Computed values

* Mo(CO)6 adsorbed on Si(111), with one Cl on each top Si atom, coverage 0.87 per nm², intact: HSE06-D3//r²SCAN+rVV10 (remark: not checked against measurements) adsorption energy (negative if bound) -0.38 eV